With HSE06 hybrid DFT, we obtain for Sr2Ir2AlSi in P4mm a calculated E_g of 0.00 eV.

With PET-OMAD-S+D3(BJ) (machine-learned potential), we obtain for Lu5YO9 in P3m1 (remark: doubtful: it relaxed to a cell whose proportions differ from the given one's by over 8%) a volume per atom of 12.1 A^3/atom.